Simulation summary

HSE06+D3 run on InSH (No. 6) finished: mean distance from S to its 3 nearest neighbours = 2.515 Å